Simulation summary

Task: estimate the r2SCAN result for Cs₄Rb₂Zn₂O₅ (space group Cm, no. 8).
Answer: heat of formation -1.37 eV/atom

Q: What does r2SCAN give for Nb₄GaC₂ (space group Cmcm, no. 63)?
A: The (ρλ)_max (worst transport axis) is 29.2 ×10⁻¹⁶ Ω m².

Task: estimate the r²SCAN+rVV10 result for SrAg2PuCl8 (space group P-1).
Answer: m_h* along c 1.5 m0 and hole eff. mass (7° from bc-plane normal) 13 m0

Q: What does HSE06 give for CuNi₂Br₆ (space group P1̄, no. 2)?
A: The calculated bandgap energy is 1.93 eV.

Q: What does r²SCAN shifted to the HSE06 gap give for Y2MoO4(SeO3)2 (space group P-1)?
A: The index of refraction at 589 nm along a principal axis tilted 48° from b is 2.02, the index of refraction at 589 nm along a principal axis tilted 43° from b is 2.05 and the 589 nm refractive index for polarization 44° off the c-axis is 2.07.

Task: estimate the r2SCAN result for Mg₄Rh₅Zn (space group P4/mmm, no. 123).
Answer: average Bader charge of Mg 1.59 e, average Bader charge of Rh -1.35 e and average Bader charge of Zn 0.41 e

Q: What does r2SCAN give for La₂WO₄(TeO₃)₂ (space group C2/c, no. 15)?
A: The elastic constant C44 is 49.5 GPa, the elastic constant C55 is 35.9 GPa, the elastic constant C66 is 42.3 GPa, the elastic constant C15 is 6.6 GPa, the elastic constant C25 is 8.5 GPa and the elastic constant C35 is -8.6 GPa.

Q: What does r²SCAN+U give for K₂PuBr₂Cl₄ (space group C2/m, no. 12)?
A: The EFG V_zz (K) is -0.36 ×10²¹ V/m², the electric field gradient asymmetry η at the potassium nucleus is 0.92, the modulus of the potassium nuclear quadrupole coupling e²Qq/h is 0.530 MHz, the highest NQR transition frequency for K is 0.300 MHz, the EFG V_zz (Br) is 10.7 ×10²¹ V/m² and the electric field gradient asymmetry η at the bromine nucleus is 0.01.

Task: estimate the r2SCAN result for Ti₃CrIr₂ (space group P4/mmm, no. 123).
Answer: EFG V_zz (Cr) 5.24 ×10²¹ V/m², electric field gradient asymmetry η at the chromium nucleus 0.00, modulus of the chromium nuclear quadrupole coupling e²Qq/h 19.0 MHz and highest NQR transition frequency for Cr 9.50 MHz

Task: estimate the r2SCAN result for Zn₃(AsO₄)₂ (space group C2/c, no. 15).
Answer: elastic constant C46 -10.5 GPa

Task: estimate the r²SCAN+rVV10 result for CaLa₂Sb₂ (space group P4/mbm, no. 127).
Answer: colour parameter L* 67, a* value 3, CIE b* -4 and colour coordinate C* (CIELAB) 5

Q: What does r2SCAN give for MnPtZn2 (space group Pmmn)?
A: The DOS at the Fermi level (SOC included) is 0.29 per eV per atom and the atomisation energy per atom including spin-orbit effects is 3.31 eV/atom.

Q: What does r2SCAN give for V₈Al₄C₃N (space group P3̄m1, no. 164)?
A: The (ρλ)_max (worst transport axis) is 52.2 ×10⁻¹⁶ Ω m².

Task: estimate the r2SCAN result for FeNi₁₂Rh₅ (space group Cmmm, no. 65).
Answer: number of 3d electrons per iron atom in filled states 6.5, occupied Fe 3d band centre relative to E_F -3.49 eV, number of 3d electrons per nickel atom in filled states 8.8, occupied Ni 3d band centre relative to E_F -2.27 eV, number of 4d electrons per rhodium atom in filled states 8.3 and occupied Rh 4d band centre relative to E_F -3.13 eV

Task: estimate the r2SCAN result for Zr₆Co₂Zn (space group Immm, no. 71).
Answer: mean Bader atomic volume of zirconium 18.5 Å³, mean Bader atomic volume of cobalt 20.2 Å³ and mean Bader atomic volume of zinc 23.8 Å³

Q: What does r²SCAN+rVV10 give for TlHgRuCl₆ (space group C2, no. 5)?
A: The fully spin-polarised energy range at the top of the valence band is 0.34 eV and the spin splitting between the conduction band edges is 1.15 eV.